At the r2SCAN level, Y4PS3 (I4/mmm) shows a reflectivity (450 nm) of 8 %, a reflectivity (550 nm) of 43 %, a reflectivity (633 nm) of 78 % and a reflectivity (650 nm) of 80 %.

At the r2SCAN level, Y10Si3Se7 (C2/m) shows a bulk modulus B of 77 GPa.

According to r²SCAN+rVV10, Rb3SrCa2Cl9 (P-3m1) has an E_hull of 48 meV atom⁻¹, an E_coh per atom of 3.99 eV per atom and a volumetric mass density of 2.58 g/cm3.

At the HSE06 level, BaYb6Si7O24 (P21/m) shows a computed smallest valence-to-conduction band separation at the same k-point of 4.84 eV.